Calculated properties

| Crystal | Symmetry | Functional | E_f [eV/atom] |
|---|---|---|---|
| CaLaMgTaO6 | P2_1 | DFT (r2SCAN) | -3.4 |